DFT results

| compound | symmetry | case | method | remark | specific surface energy [J/m2] |
|---|---|---|---|---|---|
| monoclinic Ca3Sc8In3S16 | No. 12 | (111) slab | r2SCAN+rVV10 | - | 0.60 |
| hexagonal W5N8 | No. 194 | (10-13) slab | DFT-r2SCAN | - | 1.69 |
| LaScGe | P-62m | (11-21) surface | DFT-r2SCAN | - | 1.05 |
| tetragonal BiHf3Si3BO16 | No. 115 | (210) slab | r2SCAN+rVV10 | may be polar | 1.56 |